First-principles data

dielectric-dependent range-separated hybrid r2SCAN predicts that Pt_N in free-standing monolayer h-BN (remark: such values missed their lab check) has a donor level (+/0) above E_v of 3.22 eV, an absolute (+1/0) transition level (vacuum level = 0) of -4.63 eV, an acceptor level (0/−) above E_v of 6.41 eV and an absolute (0/-1) transition level (vacuum level = 0) of -1.44 eV.
DD-r2SCAN gives C on O's site in α-quartz SiO2 (P3221) (net spin 1 μB at charge +1 and 2 μB at charge 0, in a metastable form at charge +1) (remark: one charge is never the lowest (negative U)) a donor level (+/0) above E_v of 2.88 eV and a donor level (+/0) below E_c of 7.70 eV.